Calculated properties

crystal; system; functional; remark; BE(Cu 2p3/2) relative to the Fermi edge with single-line experimental calibration [eV]; copper 2p3/2 core-electron binding energy shift (ΔCEBE) from the same level in the substrate [eV]
pristine copper (111) substrate; "surface Cu atom (bonded to 9 Cu, and to O of the adsorbate; 0.1 Å above the adsorbate-free surface's top heavy atom; one of 2 alike) beside the adsorbed product of the step OH* → O* + H* (earlier: OH is adsorbed alone), θ = 1.14 nm⁻²"; PBEsol ΔSCF on r2SCAN+rVV10 geometries; the product may have lower forms; 932.44; -0.38